At the r²SCAN+rVV10 with HSE06 band edges level, potassium oxide (111) [Fm3̄m] with a carbon(0001) [P6₃/mmc] overlayer (remark: this method failed a lab check: a barrier's change between two metals on one substrate) shows an Ec − EF at the interface of 2.52 eV and an EF − Ev at the interface of 0.692 eV.